Calculated properties

r²SCAN+U gives CuAl₂O₄ in I4₁/amd a spin-spiral stabilization energy relative to the most stable collinear configuration of 0.0 meV per magnetic atom, a twist rate of the spin spiral of 0 ° per nm, a spin-spiral turn angle between the closest neighbors that turn, measured from collinear alignment of 0.00 deg and a share of the cost of twisting the spins removed by exchange frustration of 100 %. r²SCAN+U predicts that NaCu₂O₂ in Pnma has a spin-spiral stabilization energy relative to the most stable collinear configuration of 1.4 meV per magnetic atom and a spin-spiral turn angle between the closest neighbors that turn, measured from collinear alignment of 65 deg. r2SCAN meta-GGA predicts that Hf2Mn2CoGa in C2/m has a spin-spiral stabilization energy relative to the most stable collinear configuration of 0.0 meV per magnetic atom, a twist rate of the spin spiral of 0 ° per nm, a spin-spiral turn angle between the closest neighbors that turn, measured from collinear alignment of 0.00 deg and a share of the cost of twisting the spins removed by exchange frustration of 35 %. r2SCAN meta-GGA gives Mn₂Ir₅AlB₂ in P4/mbm a spin-spiral stabilization energy relative to the most stable collinear configuration of 0.0 meV per magnetic atom, a twist rate of the spin spiral of 0 ° per nm and a spin-spiral turn angle between the closest neighbors that turn, measured from collinear alignment of 0.00 deg. r2SCAN meta-GGA gives Fe₃CoAs₄ in P2₁/m a spin-spiral stabilization energy relative to the most stable collinear configuration of 0.0 meV per magnetic atom, a twist rate of the spin spiral of 0 ° per nm and a spin-spiral turn angle between the closest neighbors that turn, measured from collinear alignment of 0.00 deg. r²SCAN+U gives ScTi₂O₅ in Cc a spin-spiral stabilization energy relative to the most stable collinear configuration of 0.0 meV per magnetic atom, a share of the cost of twisting the spins removed by exchange frustration of 0.00 %, a spin-spiral turn angle between the closest neighbors that turn, measured from collinear alignment of 0.00 deg and a twist rate of the spin spiral of 0 ° per nm. r²SCAN+U+rVV10 gives Ba₈MgCdSc₂Ru₂Mo₂O₂₄ in Pmm2 a spin-spiral stabilization energy relative to the most stable collinear configuration of 1.3 meV per magnetic atom, a twist rate of the spin spiral of 152 ° per nm, a spin-spiral wavelength λ of 24 Å and a spin-spiral turn angle between the closest neighbors that turn, measured from collinear alignment of 87 deg. r²SCAN+U gives Mo₂O₃ in R-3c a spin-spiral stabilization energy relative to the most stable collinear configuration of 0.0 meV per magnetic atom, a share of the cost of twisting the spins removed by exchange frustration of 0.00 %, a spin-spiral turn angle between the closest neighbors that turn, measured from collinear alignment of 0.00 deg and a twist rate of the spin spiral of 0 ° per nm. r2SCAN meta-GGA predicts that Ca₂Mg₄NiSe₇ in R-3m has a spin-spiral stabilization energy relative to the most stable collinear configuration of 0.8 meV per magnetic atom, a twist rate of the spin spiral of 232 ° per nm, a spin-spiral wavelength λ of 15 Å and a spin-spiral turn angle between the closest neighbors that turn, measured from collinear alignment of 79 deg. r²SCAN+U predicts that Sc₂Ti₃IrO₁₂ in P312 has a spin-spiral stabilization energy relative to the most stable collinear configuration of 5.0 meV per magnetic atom, a twist rate of the spin spiral of 508 ° per nm, a spin-spiral wavelength λ of 7 Å and a spin-spiral turn angle between the closest neighbors that turn, measured from collinear alignment of 60 deg. r²SCAN+U gives Cu5FeGa6O13 in P-6m2 a spin-spiral stabilization energy relative to the most stable collinear configuration of 24.6 meV per magnetic atom, a twist rate of the spin spiral of 792 ° per nm, a spin-spiral wavelength λ of 5 Å and a spin-spiral turn angle between the closest neighbors that turn, measured from collinear alignment of 60 deg. r2SCAN meta-GGA gives FeRu4Al3 in P4/mmm a spin-spiral stabilization energy relative to the most stable collinear configuration of 15.6 meV per magnetic atom, a twist rate of the spin spiral of 342 ° per nm, a spin-spiral wavelength λ of 11 Å and a spin-spiral turn angle between the closest neighbors that turn, measured from collinear alignment of 72 deg. r²SCAN+U gives TiTaO₄ in I4₁md a spin-spiral stabilization energy relative to the most stable collinear configuration of 0.2 meV per magnetic atom. r²SCAN+U gives MnFeIn₂O₆ in Pmmn a spin-spiral stabilization energy relative to the most stable collinear configuration of 8.2 meV per magnetic atom, a spin-spiral wavelength λ of 9 Å, a spin-spiral turn angle between the closest neighbors that turn, measured from collinear alignment of 65 deg and a twist rate of the spin spiral of 384 ° per nm. r2SCAN meta-GGA predicts that Ca₅V₃O₁₃ in P6₃/m has a spin-spiral stabilization energy relative to the most stable collinear configuration of 0.0 meV per magnetic atom, a spin-spiral turn angle between the closest neighbors that turn, measured from collinear alignment of 0.00 deg and a twist rate of the spin spiral of 0 ° per nm. r2SCAN meta-GGA predicts that Hf10MnSb5 in I422 has a spin-spiral stabilization energy relative to the most stable collinear configuration of 0.0 meV per magnetic atom, a spin-spiral turn angle between the closest neighbors that turn, measured from collinear alignment of 0.00 deg and a twist rate of the spin spiral of 0 ° per nm.